DFT results

1. wurtzite GaN in P6_3mc, complex formed by a lithium dopant on a gallium site and a sulfur dopant on a nitrogen site, charge +1, spin 1, about Cs symmetry, nucleus: Li with 3 N at 1.88 to 2.13 Å, 1 S at 2.29 Å and 1 Ga at 2.69 Å, part of the defect, 2.12 Å from the atom with the most spin: DFT-HSE06 quadrupole coupling eQVzz/h of ⁷Li 0.30 MHz, field-gradient asymmetry η 0.02, net spin on the atom (in its Voronoi cell) 0.066 electrons, net s spin on the atom (in its PAW sphere) 0.002 electrons, net p spin on the atom (in its PAW sphere) 0.007 electrons